DFT results

c-BN, Zn on B's site, charge +1, spin 1, about C3v symmetry, nucleus: B with 4 N at 1.56 to 1.57 Å, 2.78 Å from the atom with the most spin, mean of 6 alike / HSE06 (remark: in a test radical the isotropic part was over 25% off the all-electron value) / ¹¹B isotropic HFCC -1.81 MHz / ¹¹B anisotropic hyperfine constant b (A∥ = a + 2b) 0.24 MHz